Simulation summary

Q: What does r2SCAN give for Cr3 Cs2 Np1 O12 in R3, rhombohedral (remark: the magnetic order is undecided)?
A: The magnetization M is 0.17 Bohr magnetons per atom.

Q: What does r²SCAN+U give for Na2Cd2O3 in Imma?
A: The magnetization M is 0.00 Bohr magnetons per atom.